{"formula": "C", "sg": "Fd-3m", "case": "interstitial O, neutral", "xc": "PBEsol", "remark": "from a small supercell, whose images affect the defect strongly", "O self-force constant along the softest principal axis [eV/Å²]": 5.1, "intermediate principal value of the onsite force-constant tensor Φ_ii of the oxygen atom [eV/Å²]": 30.8, "on-site spring constant k_max of oxygen in the direction of greatest stiffness [eV/Å²]": 142}
{"formula": "BN", "sg": "F4̄3m, No. 216", "case": "Oᵢ, neutral", "xc": "PBEsol", "remark": "from a small supercell, whose images affect the defect strongly", "O self-force constant along the softest principal axis [eV/Å²]": 12.6, "intermediate principal value of the onsite force-constant tensor Φ_ii of the oxygen atom [eV/Å²]": 43.2, "on-site spring constant k_max of oxygen in the direction of greatest stiffness [eV/Å²]": 73.9}
{"formula": "beta-Si₃N₄", "sg": "P6₃/m, No. 176", "case": "Oᵢ, neutral", "xc": "r2SCAN", "O self-force constant along the softest principal axis [eV/Å²]": 5.8, "intermediate principal value of the onsite force-constant tensor Φ_ii of the oxygen atom [eV/Å²]": 14.0, "on-site spring constant k_max of oxygen in the direction of greatest stiffness [eV/Å²]": 24.2}
{"formula": "cubic InP", "sg": "F4̄3m, No. 216", "case": "O_P, neutral, 1 unpaired electron", "xc": "r2SCAN", "O self-force constant along the softest principal axis [eV/Å²]": 4.4, "intermediate principal value of the onsite force-constant tensor Φ_ii of the oxygen atom [eV/Å²]": 4.4, "on-site spring constant k_max of oxygen in the direction of greatest stiffness [eV/Å²]": 4.8}
{"formula": "c-BAs", "case": "O_As, charge -1, 2 unpaired electrons, O relaxed off the site", "xc": "HSE06", "remark": "from a small supercell, whose images affect the defect strongly", "O self-force constant along the softest principal axis [eV/Å²]": 5.3, "intermediate principal value of the onsite force-constant tensor Φ_ii of the oxygen atom [eV/Å²]": 11.3, "on-site spring constant k_max of oxygen in the direction of greatest stiffness [eV/Å²]": 40.2}
{"formula": "β-Ga₂O₃", "sg": "C2/m, No. 12", "case": "threefold (two octahedral Ga neighbors) O site", "xc": "HSE06", "O self-force constant along the softest principal axis [eV/Å²]": 6.4, "intermediate principal value of the onsite force-constant tensor Φ_ii of the oxygen atom [eV/Å²]": 15.1, "on-site spring constant k_max of oxygen in the direction of greatest stiffness [eV/Å²]": 26.9}
{"formula": "4H-SiC", "case": "O_C, 4H polytype, hexagonal (h) C site, charge +1, 1 unpaired electron", "xc": "PBEsol", "remark": "from a small supercell, whose images affect the defect strongly", "O self-force constant along the softest principal axis [eV/Å²]": 4.3, "intermediate principal value of the onsite force-constant tensor Φ_ii of the oxygen atom [eV/Å²]": 10.3, "on-site spring constant k_max of oxygen in the direction of greatest stiffness [eV/Å²]": 11.1}
{"formula": "zinc-blende GeSi", "sg": "F-43m", "case": "O on Ge's site, ordered model, neutral, O relaxed off the site, like an interstitial beside a vacancy", "xc": "r2SCAN", "O self-force constant along the softest principal axis [eV/Å²]": 2.8, "intermediate principal value of the onsite force-constant tensor Φ_ii of the oxygen atom [eV/Å²]": 5.0, "on-site spring constant k_max of oxygen in the direction of greatest stiffness [eV/Å²]": 34.4}